180° domain wall on the (100) plane of Pca2_1 ZrO₂, tetragonal motif preserved, 0.5 u.c. polar-layer shift, strains εaa = 0% and εbb = -1.5% transverse to the polarization; HSE06 on r2SCAN+rVV10 geometries (remark: not checked against measurements; the cell's two walls differ); domain-wall energy: 357.6 mJ/m²
180° wall between polar domains on the (10-10) plane of wurtzite CdS, IDB*-type zigzag inversion domain boundary; HSE06 on r2SCAN+rVV10 geometries (remark: not checked against measurements); domain-wall energy: 94 mJ/m²; areal energy barrier for rigid domain-wall motion by one step: 172.3 mJ/m²
the 180° domain wall on (100) in tetragonal Pb0.833Sr0.167TiO3, one random arrangement of 180 sites; HSE06 on r2SCAN+rVV10 geometries (remark: not checked against measurements); domain-wall energy: 154 mJ/m²
180° wall between polar domains on the (10-10) plane of wurtzite Al₀.₆₆₇Gd₀.₃₃₃N, zigzag inversion domain boundary (IDB*), single random configuration of 216 sites; r2SCAN on r2SCAN+rVV10 geometries (remark: not checked against measurements; the walls aren't all flat); domain-wall energy: 100 mJ/m²; average activation energy per unit wall area for moving a flat domain wall by one step: 377 mJ/m²
the 180° domain wall on (10-10) in wurtzite Al0.833Zn0.083Hf0.083N, the zigzag inversion boundary IDB*, one random arrangement of 216 sites; LDA on r2SCAN+rVV10 geometries (remark: not checked against measurements); domain-wall energy: 219 mJ/m²; average activation energy per unit wall area for moving a flat domain wall by one step: 351 mJ/m²
180° wall between polar domains on the (21-30) plane of wurtzite Al₀.₈₇₀B₀.₁₃₀N, IDB* with kinks 2.5 u.c. apart, migration step = shift of the existing kinks, one random sample, N = 216 sites; r2SCAN+rVV10 (remark: not checked against measurements); domain-wall energy: 279 mJ/m²
the 180° domain wall on (11-20) in wurtzite Al0.833Gd0.167N, the armchair inversion boundary, one random arrangement of 240 sites; LDA on r2SCAN+rVV10 geometries (remark: not checked against measurements); domain-wall energy: 252 mJ/m²
180° wall between polar domains on the (11-20) plane of wurtzite Al₀.₇₅₀Sc₀.₁₂₅B₀.₁₂₅N, armchair inversion domain wall, one random 240-site supercell; HSE06 on r2SCAN+rVV10 geometries (remark: not checked against measurements); domain-wall energy: 186 mJ/m²; average activation energy per unit wall area for moving a flat domain wall by one step: 172 mJ/m²